Simulation summary

When substitutional Fe (Fe$_{C}$) in carbon [No. 227] (charge +1, spin 1/2, about D2d symmetry, nucleus: C with 3 C at 1.51 Å and 1 Fe at 1.75 Å, 1.75 Å from the atom with the most spin, mean of 4 alike) is calculated with PBEsol on HSE06 geometries (remark: not a gapped ground state in this method), the isotropic ¹³C hyperfine coupling constant is -10.0 MHz, the dipolar ¹³C hyperfine coupling constant T (A∥ = a$_{iso}$ + 2T) is -0.49 MHz and the site spin magnetisation (Voronoi-cell integration) is -0.012 electrons.